Rb3Ga5Al4 (I-4m2) by r2SCAN -> theoretical Kane parameter Ep for the transition across the lowest direct bandgap 1.71 eV, theoretical optical absorption edge minus bandgap 0.16 eV
NaNbI2Cl6 (P-1), gap: HSE06, wavelength: 620, thickness: 500 by r2SCAN -> theoretical Kane parameter Ep for the transition across the lowest direct bandgap 0.09 eV
SnSbSF3 (Pm) by r2SCAN -> theoretical Kane parameter Ep for the transition across the lowest direct bandgap 0.77 eV
Ba3TaAs3O (Pnma) by r²SCAN+rVV10 -> theoretical Kane parameter Ep for the transition across the lowest direct bandgap 0.08 eV
Sn2BrF3 (P2_13) by r2SCAN -> theoretical Kane parameter Ep for the transition across the lowest direct bandgap 1.80 eV
MgGeP2 (P-4m2) by r2SCAN -> theoretical Kane parameter Ep for the transition across the lowest direct bandgap 1.57 eV, theoretical optical absorption edge minus bandgap 0.30 eV
GaS (C2/m), gap: HSE06, wavelength: 589, thickness: 500 by r²SCAN+rVV10 -> theoretical Kane parameter Ep for the transition across the lowest direct bandgap 2.83 eV
K2HgSe2 (I4/mmm) by r²SCAN+rVV10 -> theoretical Kane parameter Ep for the transition across the lowest direct bandgap 0.00 eV
Na3CdTcO6 (C2) by r2SCAN -> theoretical Kane parameter Ep for the transition across the lowest direct bandgap 0.20 eV
ilmenite-type CaPbO3 (R-3) by r2SCAN -> theoretical Kane parameter Ep for the transition across the lowest direct bandgap 0.47 eV, theoretical optical absorption edge minus bandgap 0.27 eV
MgNiP2 (P2_1/c) by r2SCAN -> theoretical Kane parameter Ep for the transition across the lowest direct bandgap 1.33 eV, theoretical optical absorption edge minus bandgap 0.35 eV
half-Heusler ScPtSb by r²SCAN+rVV10 -> theoretical Kane parameter Ep for the transition across the lowest direct bandgap 6.15 eV, theoretical optical absorption edge minus bandgap 0.42 eV
NbOCl2 (Pmn2_1), gap: HSE06, wavelength: 589, thickness: 500 by r2SCAN -> theoretical Kane parameter Ep for the transition across the lowest direct bandgap 0.01 eV
Zn3Te4 (C2) by r²SCAN+rVV10 -> theoretical Kane parameter Ep for the transition across the lowest direct bandgap 0.17 eV, theoretical optical absorption edge minus bandgap 0.62 eV
GaSe (P-3m1) by r²SCAN+rVV10 -> theoretical Kane parameter Ep for the transition across the lowest direct bandgap 2.49 eV
rocksalt SrO by r2SCAN -> theoretical Kane parameter Ep for the transition across the lowest direct bandgap 2.12 eV